HSE06 gives trigonal Y₂Ni₄In₃ (P-3m1, #164) (constrained to the Y₂Pd₄In₃ lattice) a computed band gap of 0.00 eV.
HSE06+D3 predicts that C2H8FN4O4P (Cc) has a computed band gap of 6.69 eV.